Calculated properties

compound; case; functional; remark; energy change from the stoichiometric interface (relative to O2 and F2 at 0 K, uncorrected) [eV per O replaced]
a shorted capacitor of polar (Pca21) Hf0.5Zr0.5O2 (001) between W(110) electrodes; 8 cation planes thick, ordered alloy, bcc W strained to fit the film, abrupt single-domain model, polarization counted from cubic fluorite, with 1/2 O removed and 1/2 F added for each outermost cation at its top interface, polarized toward the top interface; PBEsol with a finer k-mesh on r2SCAN+rVV10 geometries; "not checked against measurements; includes any change in the interface's reconstruction"; 0.41